## CdZn<sub>5</sub>O<sub>6</sub> [Pm], Y-on-Zn substitution (YZn) (site 4 of 5), site fraction 1/10
r²SCAN results
energy of substitution: -3.47 eV

## Rb<sub>2</sub>P<sub>2</sub>MnS<sub>6</sub> [P2<sub>1</sub>/c]
PBEsol+DMFT results
calculated E<sub>gap</sub>: 3.21 eV

## MgIn<sub>2</sub>Se<sub>4</sub> [I-4], Ge-on-In substitution (GeIn) (site 1 of 2), site fraction 1/10
GGA-PBEsol results
remark: doubtful: the moment doesn't fit the electron count, so bands are partly filled on this k-mesh
net spin magnetisation per cell: 0.750 μ_B
highest spin moment of any atom: 0.123 μ_B

## RbSrSb [P4/nmm]
PET-OMat-S+D3(BJ) (machine-learned potential) results
C44: 5.17 GPa
Poisson's ratio ν<sub>H</sub> in the Hill approximation: 0.298
polycrystalline longitudinal elastic wave velocity v<sub>l</sub>: 2.712 km s⁻¹
S-wave velocity of the polycrystalline material: 1.453 km s⁻¹
Θ<sub>D</sub> (elastic): 136.6 K

## 211 MAX phase Ta<sub>2</sub>AlC, (10-10) surface plane, film thickness 13.3 Å
r2SCAN+SOC results
electron work function: 4.24 eV

## ScGa3Al2N6 [P-4m2], neutral Al vacancy, 48-atom cell, from the pure elements
HSE results
remark: doubtful: it includes the strain energy of another functional's geometry
defect formation enthalpy ΔH<sub>f</sub>: 9.01 eV

## Mg<sub>3</sub>Sc<sub>2</sub>SiO<sub>8</sub> [Cm]
r²SCAN results
electron band mass: 0.52 m0

## CuAlSSe [Ama2]
PET-MAD-S 1.6 (machine-learned potential) results
bulk modulus: 71 GPa

## LiLaAg<sub>2</sub>P<sub>2</sub>, film, in (10-10) orientation,, approximately 15 Å thick, indexed in the ordered unit cell, with Cu on the outermost Ag sites
GGA-PBEsol results
EA: 3.22 eV

## Ba<sub>2</sub>Ag<sub>2</sub>SeTeF<sub>2</sub> [P4mm], neutral interstitial H (H<sub>i</sub>), 32 atoms/cell
r²SCAN results
max. displacement of host atoms: 0.303 Å

## CsSnF<sub>2</sub>Br [Cm], neutral interstitial Li (Li<sub>i</sub>), 35 atoms/cell
GGA-PBEsol results
max. displacement of host atoms: 2.523 Å

## RuRh<sub>2</sub>Pd [P4/mmm]
HSE results
remark: doubtful: it includes the strain energy of another functional's geometry
formation energy per atom: 0.03 eV atom⁻¹

## Ti3Ru2Cu [P4/mmm], neutral Ti-on-Ru antisite, 24-atom cell, from the pure elements
GGA-PBEsol results
defect formation enthalpy ΔH<sub>f</sub>: 1.83 eV

## Cd<sub>2</sub>Hg<sub>2</sub>STe<sub>3</sub> [R3m], (11-20) surface plane, film thickness 11.2 Å
r²SCAN results
calculated smallest direct gap: 0.920 eV

## SrPd<sub>2</sub>Al [P6<sub>3</sub>/mmc], neutral Al vacancy (VAl), 32 atoms/cell
r²SCAN results
average DOS within approximately ±0.4 eV of the Fermi level: 0.419 states/eV per atom

## Pb<sub>3</sub>Sn<sub>2</sub>Se<sub>2</sub>Te<sub>3</sub> [C2/m], (100) surface plane, film thickness 19.1 Å
GGA-PBEsol results
specific surface energy: 0.44 J m⁻²

## IrO<sub>2</sub> [P4<sub>2</sub>/mnm]
HSE results
average DOS within approximately ±0.4 eV of the Fermi level: 0.383 states/eV per atom

## La<sub>3</sub>ZnAl<sub>3</sub>Si<sub>2</sub> [P-62m], (10-10) surface plane, film thickness 6.2 Å
r²SCAN results
calculated E<sub>gap</sub>: 0.00 eV

## Sr<sub>5</sub>Si<sub>4</sub> [C2/m]
r²SCAN results
cell length a: 11.31 Å
b lattice parameter: 4.847 Å
c-axis length: 10.44 Å
crystallographic density D<sub>x</sub>: 3.442 g/cm^3
average distance from each atom to its closest neighbor: 2.912 Å
∠(a, c) of the conventional cell: 111.8 degrees

## BaSrAgBi [F-43m]
GGA-PBEsol results
wavenumber of the lowest-lying optical phonon at the Brillouin zone centre (negative if imaginary): 52.20 cm^-1

## Mo<sub>2</sub>IrNiGe<sub>2</sub> [P-4m2]
MACE-MPA-0 (machine-learned potential) results
cell volume per atom: 14.2 A^3/atom

## Ba<sub>3</sub>ScTi<sub>2</sub>O<sub>9</sub> [P-3m1]
r²SCAN results
average DOS within approximately ±0.4 eV of the Fermi level: 0.436 states/eV per atom
degree of spin polarisation around E<sub>F</sub>: -44.95 %
highest spin moment of any atom: 0.200 μ_B

## Zr<sub>3</sub>InCN [P-3m1], neutral Zr vacancy (VZr) (next to 3 C), 36 atoms/cell
r²SCAN results
mean radial shift ⟨Δr⟩ of the defect's first neighbours (negative if inward): 0.165 Å
max. displacement of host atoms: 0.168 Å

## TaNbSn<sub>4</sub> [I4/mcm], neutral Nb-on-Sn antisite (NbSn), 24 atoms/cell
r²SCAN results
mean radial shift ⟨Δr⟩ of the defect's first neighbours (negative if inward): -0.061 Å
max. displacement of host atoms: 0.432 Å

## InGa<sub>2</sub>B<sub>2</sub>Sb<sub>5</sub> [R3m], (11-20) surface plane, film thickness 8.2 Å
optPBE-vdW results
ionization energy: 4.72 eV

## Ni<sub>9</sub>Sn<sub>2</sub>Sb [I4/mmm], neutral Ni vacancy (VNi) (site 2 of 4), 48 atoms/cell
HSE results
average DOS within approximately ±0.4 eV of the Fermi level: 0.446 states/eV per atom

## Sr<sub>5</sub>Ag<sub>2</sub>In [Fmmm], neutral In-on-Ag antisite (InAg) (site 2 of 2), 32 atoms/cell
r2SCAN+SOC results
remark: doubtful: a label or description may not fit the structure that was computed
average DOS within approximately ±0.4 eV of the Fermi level: 0.754 states/eV per atom

## Cu4ZnAl [C2/m], Cd substituting for Zn, 1 in 6
r²SCAN results
energy of substitution: 0.74 eV

## Mn<sub>2</sub>Rh<sub>3</sub>Ge, film, in (010) orientation,, approximately 13 Å thick, indexed in the unit cell of the ordered structure
HSE results
electron work function: 4.50 eV

## CrPd<sub>2</sub>Au<sub>6</sub> [C2/m]
PET-OMat-S (machine-learned potential) results
remark: not the ground state
bulk modulus: 117 GPa

## VNbO<sub>4</sub> [C2/m], (001) surface plane, film thickness 18.7 Å
r²SCAN results
calculated E<sub>gap</sub>: 0.34 eV

## Ti<sub>10</sub>PdPt [C2/m]
rev-vdW-DF2 results
average DOS within approximately ±0.4 eV of the Fermi level: 1.386 states/eV per atom